| Compound | Space group | Case | Theory | Remark | Specific surface energy [J/m^2] | measured |
|---|---|---|---|---|---|---|
| ZnSi2O5 | No. 63 | (001) surface plane, film 9.7 angstroms in thickness | rigid-ion Morse (force field) | - | 1.07 | - |
| Zr2TiSi2 | P4/mbm | (100) surface, 6.8 Å film | HSE06 hybrid DFT | doubtful: it includes the strain energy of another functional's geometry | 2.55 | - |
| Cu5Pt2Ge | No. 55 | (100) surface plane, film 13.1 angstroms in thickness | r2SCAN meta-GGA | - | 1.72 | - |
| Au5Ag2Cu | I4/mmm | (100) surface, 8.0 Å film | EAM (force field) | - | 1.10 | - |
| BiInS3 | Pnma | (001) surface, 13.0 Å film | HSE06 hybrid DFT | - | 0.08 | - |
| MnNbAs | No. 189 | (10-10) surface plane, film 11.1 angstroms in thickness | PET-OMat-S (machine-learned potential) | not the ground state | 1.74 | - |
| RhPtLaGe2 | No. 129 | (100) surface plane, film 6.4 angstroms in thickness | DFT (PBEsol) | - | 1.47 | - |
| Sn2AgSb | No. 166 | (11-20) surface plane, film 8.4 angstroms in thickness | HSE06 hybrid DFT | doubtful: it includes the strain energy of another functional's geometry | 0.38 | - |
| HgBeS2 | No. 33 | (100) surface plane, film 16.0 angstroms in thickness | MACE-MPA-0 (machine-learned potential) | - | 0.26 | - |
| Ba4Ga | I4/m | (001) surface, 12.5 Å film | PET-MAD-S 1.6 (machine-learned potential) | - | 0.47 | - |
| BeCs4P2 | No. 166 | (10-10) surface plane, film 8.6 angstroms in thickness | DFT-LDA | doubtful: it includes the strain energy of another functional's geometry | 0.35 | - |
| SnCo3Nb2 | No. 194 | (10-10) surface plane, film 4.3 angstroms in thickness | r2SCAN meta-GGA | - | 2.44 | - |
| Nb2TiGe6 | No. 21 | (001) surface plane, film 6.8 angstroms in thickness | DFT (PBEsol) | - | 2.05 | - |
| Pd6MnMg | No. 107 | (100) surface plane, film 7.8 angstroms in thickness | r2SCAN meta-GGA | doubtful: it includes the strain energy of another functional's geometry | 1.62 | - |
| Zr4C3P | No. 166 | (11-20) surface plane, film 8.4 angstroms in thickness | DFT (PBEsol) | - | 2.85 | - |
| Ni | R-3m | (0001) surface, 12.0 Å film | r2SCAN meta-GGA | - | 2.01 | Ni (Fm-3m): mean surface energy 1.94 J/m² (at melting point, in vacuum, zero creep) |
| Zn2Ni4Y2La | No. 12 | (010) surface plane, film 8.2 angstroms in thickness | HSE06 hybrid DFT | doubtful: it includes the strain energy of another functional's geometry | 1.36 | - |
| CuCrS2 | R3m | (11-20) surface, 6.9 Å film | WC | doubtful: it includes the strain energy of another functional's geometry | 0.84 | - |
| SrScAgSSe2 | Cmcm | (110) surface, 11.5 Å film | MS1 | doubtful: it includes the strain energy of another functional's geometry | 0.55 | - |
| CoZr2Si | No. 26 | (010) surface plane, film 5.3 angstroms in thickness | r2SCAN+rVV10 | - | 2.42 | - |
| InZnScMg | No. 216 | (110) surface plane, film 7.2 angstroms in thickness | HISS | doubtful: it includes the strain energy of another functional's geometry | 0.96 | - |
| Al4GaY5 | No. 123 | (101) surface plane, film 10.5 angstroms in thickness | DFT (PBEsol) | - | 1.47 | - |
| AmP | Fm-3m | (001) surface, 8.4 Å film | DFT-LDA | - | 1.03 | - |
| PtSrBaGe | No. 160 | (11-20) surface plane, film 8.8 angstroms in thickness | HSE06 hybrid DFT | doubtful: it includes the strain energy of another functional's geometry | 0.59 | - |